First-principles data

DFT-PBEsol predicts that CaAu2 (Imma) (remark: not checked against measurements) has a ρλ along the a axis at constant λ of 12.2 ×10⁻¹⁶ Ω m², a resistivity–mean free path product for transport along b, constant-λ approximation of 20.5 ×10⁻¹⁶ Ω m², a product of bulk resistivity and electron mean free path for current along c, with constant mean free path of 15.4 ×10⁻¹⁶ Ω m² and a direction-averaged ρ₀λ product (constant mean free path approximation) of 15.3 ×10⁻¹⁶ Ω m².
LAK predicts that monoclinic VP2 (vanadium diphosphide) (C2/m) (r2SCAN structure, axes b < c < a) has a resistivity scaling figure of merit ρλ (constant-λ approximation, from orientation-averaged σ) of 104 ×10⁻¹⁶ Ω m².